Simulation summary

| Crystal | Symmetry | Method | Shear modulus [GPa] | Young's modulus [GPa] | Poisson ratio | Density [g/cm³] | Hydrostatic bulk modulus [GPa] | Universal anisotropy index |
|---|---|---|---|---|---|---|---|---|
| triclinic Ti₅Ta₅Nb₂ | P1̄ | r2SCAN | 42.9 | 118 | 0.37 | 10.4 | 153 | 0.40 |
| orthorhombic BaCaSn₂ | Cmcm | r2SCAN | 23.0 | 56.6 | 0.23 | 5.03 | 33.5 | 0.55 |
| tetragonal VMo₂ | I4/mmm | r2SCAN | 103 | 271 | 0.32 | 9.11 | 249 | 0.52 |
| orthorhombic Zr₄Ru₃Cu | Pmmm | r2SCAN | 63.7 | 170 | 0.34 | 8.77 | 173 | 0.34 |
| cubic SrScRh₄ | F4̄3m | r2SCAN | 46.8 | 127 | 0.36 | 8.60 | 150 | 0.19 |
| Ba8In2P | C2/m | r2SCAN | 5.2 | 13.7 | 0.31 | 3.82 | 11.6 | 1.3 |
| trigonal LuCuS₂ | P3m1 | r2SCAN | 39.7 | 103 | 0.30 | 6.49 | 84.0 | 0.67 |
| triclinic NaAuI₆ | P1̄ | r²SCAN+rVV10 | 4.5 | 11.7 | 0.29 | 5.03 | 6.9 | 6.9 |